V3Mo2Re4N8 [P-6m2, hexagonal], (0001) slab; r2SCAN meta-GGA; specific surface energy 1.6 J m⁻²
In9Se8 [P-6m2, hexagonal]; r2SCAN+rVV10; crystallographic density Dx 4.95 g/cm^3; decomposition energy ΔEd (compound minus competing phases) 90 meV/atom; cohesive energy (E_coh) 3.20 eV per atom; N(EF) 0.27 per eV per atom
NaGaO2 [Pnma]; r2SCAN+rVV10; compression modulus 85 GPa
Ge2B2O5 [C2/c, monoclinic]; HSE06 hybrid DFT; enthalpy of formation -1.9 eV per atom
LiMg6V6O13 [R-3, rhombohedral]; r2SCAN meta-GGA; V/N 9 Å3/atom
β-As2Te3 [R-3m]; r2SCAN+D4; enthalpy of formation 0.0 eV per atom; vs observed: As2Te3 (monoclinic, C2/m): formation enthalpy -37.7 kJ/mol (298.15 K)
TiNbAl2 [I4/mmm, tetragonal], (101) slab; DFT (PBEsol); specific surface energy 2.3 J m⁻²
LiY3Zn4 [Im-3m, cubic]; r2SCAN meta-GGA; enthalpy of formation -0.3 eV per atom